C8H6AgN3O2 in P2_1/c by r2SCAN+rVV10 => linear pressure coefficient of Eg -43.2 meV/GPa, calculated ∂Eg/∂(ln V) 0.66 eV, calculated direct band gap deformation potential ∂Eg,dir/∂ln V 0.66 eV, bulk modulus 15.4 GPa
MgAg2Ga4 in Imm2 by r2SCAN => real part of the dielectric function at 633 nm -23, absorptive part ε2 of the complex permittivity for 633 nm light 17
Mg5TaIr6 in Immm by r2SCAN => interband ε2 at 3 eV 14, interband ε2 at 5 eV 8.3
BaCo(PO4)F in P2_12_12_1 by r2SCAN+U shifted to the HSE06 gap => direct absorption onset at α = 1 μm⁻¹ 4.84 eV, calculated absorption threshold measured from the band-gap energy 0.00 eV, direct absorption onset at α = 10 μm⁻¹ 6.48 eV, α_dir(589 nm) 0.00 per μm, maximum theoretical PV efficiency for a 0.5-micrometer-thick absorber (direct absorption only) 0.0 %
CrRhO4 in Cmmm by r2SCAN+U => unscreened Drude plasma energy 2.24 eV, smallest principal value of unscreened ħω_p 2.15 eV, position of the lowest plasmon resonance 10.35 eV, solar energy absorption of an opaque layer 67 %, visible light transmittance of a 10 nm film 70 %, hyperbolic window width 0.00 eV
Ni7Au2 in P-31m by r2SCAN => 3d-projected electron count per Ni site in the occupied bands 8.8, normalized first moment of the occupied Ni 3d projected density of states about EF -2.06 eV, 5d-projected electron count per Au site in the occupied bands 9.7, normalized first moment of the occupied Au 5d projected density of states about EF -5.33 eV
Ba2SrSn2 in P4/mbm by r2SCAN => ρ × λ (worst axis) 73.1 ×10⁻¹⁶ Ω m², charge-current spin polarization Pj 20 %
RbCaBr3 (rubidium calcium bromide) in Pnma by r2SCAN+rVV10 => DOS effective mass md* of the conduction band 0.35 m_e, conduction band effective density of states Nc at 300 K 5.2e+18 cm^-3, energy separation between the two lowest conduction bands 0.23 eV, hole effective mass 5.6 m_e, m*_DOS,h 12 m_e, effective DOS Nv (T = 300 K) 9.9e+20 cm^-3
CaNiIr2Al4 in R-3m by r2SCAN => 3d-projected electron count per Ni site in the occupied bands 8.9, normalized first moment of the occupied Ni 3d projected density of states about EF -2.58 eV, 5d-projected electron count per Ir site in the occupied bands 8.3, normalized first moment of the occupied Ir 5d projected density of states about EF -3.34 eV, 3p-projected electron count per Al site in the occupied bands 2.3, normalized first moment of the occupied Al 3p projected density of states about EF -3.98 eV
Eu2FeSbO6 in C2/m by r2SCAN+U => formation energy -2.5 eV per atom
C3H9Br3P2 in P2_1/c by r2SCAN with spin–orbit coupling => spin splitting of the valence band 0.00 meV, k-linear spin-splitting coefficient of the valence band 0.00 eV Å, SOC-induced conduction-band spin splitting 0.00 meV, CB spin-splitting coefficient α 0.00 eV Å
Ba2MgBi2 in Ibam by r2SCAN+rVV10 => effective mass of electrons along the crystallographic c axis 0.28 m_e, effective mass of electrons along the crystallographic b axis 0.42 m_e, a-axis electron effective mass 1.4 m_e